Simulation summary

According to r2SCAN meta-GGA, tantalum-doped β-Ga2O3 (C2/m) at a doping level of 9.5×10²⁰ cm⁻³ (2.5% of the gallium sites) (periodic array of neutral dopants, site beside 6 O, at the undoped r2SCAN lattice, site symmetry m, no spin-orbit coupling) (remark: not checked against measurements) has a CBM weight on Ta of 3.4 % and a conduction-band-edge spin splitting ΔEc (minority − majority) of 0.036 eV.